Calculated properties

BaIn2S2Se2 (space group Cccm)
functional: DFT (PBEsol)
mean electron mass: 0.25 m_e

CsRbIn2I6 (space group Cm)
functional: DFT (r2SCAN)
remark: doubtful
mean electron mass: 1.41 m_e

CaGaAsO (space group P63mc)
functional: r²SCAN+D3(BJ)-ATM
mean electron mass: 0.29 m_e

Ca3Zn3S5Se (space group P3m1)
functional: r²SCAN+D3(BJ)
mean electron mass: 0.24 m_e